First-principles data

Fe$_2$GeO$_5$ (space group Cmcm), (001) facet, thickness t = 14.2 Å by DFT-HSE06 => net spin moment 1.1 μB per atom
indium monobismuthide (space group P4/nmm) by TM => DOS within ~0.4 eV of E$_F$ 0.355 states/eV per atom
Pd$_8$Al$_7$Ir (space group P1), middle one of the dopant pairs by HISS (remark: doubtful: it includes the strain energy of another functional's geometry) => defect–defect interaction energy (negative if attractive) -0.509 eV
Zr3Rh2PdAlIn2 (space group Amm2) by MACE-MPA-0 (machine-learned potential) => B$_0$ 110 GPa
Al$_5$AsSb$_4$ (space group Imm2), (100) facet, thickness t = 8.6 Å by DFT-r2SCAN => calculated VBM–CBM gap 1.1 eV
CoPtNi$_6$ (space group P4/mmm), neutral Pt-on-Ni antisite defect ($\mathrm{Pt_{Ni}}$) (next to 4 Co and 8 Ni), simulation box of 32 atoms by DFT-r2SCAN => DOS within ~0.4 eV of E$_F$ 1.083 states/eV per atom, spin polarization around the Fermi energy -71.18 %, total magnetization of the cell 26.46 μB, largest local spin magnetic moment μ$_{spin}$ 2.018 μB
AlB2-type scandium diboride (space group P6/mmm) by r2SCAN+D3(BJ) => DOS within ~0.4 eV of E$_F$ 0.270 states/eV per atom
Pd3Pt5Si2Ge6 (space group Pm), neutral Pd-on-Pt antisite (next to 5 Ge, 2 Pd, 2 Pt and 1 Si), 32-atom cell, from the pure elements by DFT-r2SCAN => energy of formation 0.2 eV
Pt$_3$Cu$_4$ (space group I4/mmm), (100) facet, thickness t = 5.5 Å by DFT-r2SCAN => work function Φ 5.5 eV
RuCoGaGe (space group F-43m), Ga-site Sn ($\mathrm{Sn_{Ga}}$), substituted fraction x = 1/8 by DFT-r2SCAN => lattice constant a 5.920 Å, average bond length at the dopant site (8 nearest neighbors) 2.612 Å, change in average atomic volume 1.941 %
Ru5Ir6Co (space group Immm), (001) surface, 17.0 Å film by r2SCAN+rVV10 (remark: doubtful: it includes the strain energy of another functional's geometry) => γ$_{surf}$ 3.7 J/m2
MoNi$_4$ (space group I4/m), (100) facet, thickness t = 8.5 Å by DFT-PBEsol => γ$_{surf}$ 3.2 J/m2
Ba$_3$LaS$_4$ (space group P2/c) by DFT-PBEsol => E$_f$ -2.2 eV atom⁻¹
Zn$_3$SSe$_2$ (space group Cc), (010) facet, thickness t = 11.8 Å by HISS => calculated min. direct gap 3.358 eV
Ni$_5$As$_2$ (space group Ibam) by DFT-HSE06 (remark: doubtful: it includes the strain energy of another functional's geometry) => E$_f$ -0.3 eV atom⁻¹; vs experiment: Ni5As2 (P63cm): formation enthalpy = -251.1 kJ/mol (single crystal, 298.15 K)
Sc$_5$AlN$_6$ (space group Cmmm), neutral Sc vacancy defect ($\mathrm{Vac_{Sc}}$) (site 2 of 3), pure-element reservoirs, 24-atom supercell by SevenNet-l3i5 (machine-learned potential) => energy of formation 8.2 eV
CsYSnCl6 (space group P312), (11-20) surface, 14.3 Å film by DFT-r2SCAN => E$_{vac}$ − E$_{CBM}$ 2.5 eV
Ti2CuSn (space group P4/mmm), Au substituting for Cu, 1 in 8 by DFT-r2SCAN => DOS within ~0.4 eV of E$_F$ 0.956 states/eV per atom
Ag$_3$AsSe$_4$ (space group P-43m), neutral Ag-on-As antisite defect ($\mathrm{Ag_{As}}$), pure-element reservoirs, 32-atom supercell by DFT-r2SCAN => energy of formation 1.1 eV
ε-iron monosilicide, Fe-site Sn ($\mathrm{Sn_{Fe}}$), substituted fraction x = 1/16 by r2SCAN+rVV10 (remark: doubtful: the cell isn't fully relaxed) => total magnetization of the cell 10.53 μB, largest local spin magnetic moment μ$_{spin}$ 1.582 μB
BaPtAuBiSb (space group P2$_1$/m), (010) facet, thickness t = 7.2 Å by DFT-HSE06 => calculated VBM–CBM gap 0.0 eV
AgCu$_4$F$_8$ (space group C2/m) by BEEF-vdW => largest local spin magnetic moment μ$_{spin}$ 0.579 μB
Zr3TaW8 (space group P3m1) by DFT-r2SCAN => volumetric mass density 14.63 g cm⁻³, mean nearest-neighbour (NN) spacing 2.805 Å, lattice constant a 5.388 Å, c lattice constant 8.693 Å, mean nearest-neighbour (NN) distance of tantalum for a coordination number of 16 3.168 Å, mean nearest-neighbour (NN) distance of zirconium for a coordination number of 16 3.182 Å
CdZn$_4$Te$_5$ (space group Cm), neutral Te self-interstitial ($\mathrm{Te_{i}}$), simulation box of 30 atoms by DFT-HSE06 => calculated maximum gap around the Fermi energy 1.700 eV, calculated HOMO-LUMO gap 1.700 eV